With r²SCAN, we obtain for Ba2AgC [P-1, triclinic] a volume of 35.5 Å³/atom.